DFT results

Al6 Ti1 V1 (space group P4/mmm) / r²SCAN / net moment: 0.3 μB/atom
Ga5 Rh1 Zr1 (space group P4/mmm) / r²SCAN / field gradient Vzz (Zr): -3.97 ×10²¹ V/m² / field gradient's asymmetry (Zr): 0.00 / quadrupole coupling size (Zr): 16.9 MHz / highest NQR line (Zr): 5.07 MHz / field gradient Vzz (Rh): 0.39 ×10²¹ V/m² / field gradient's asymmetry (Rh): 0.00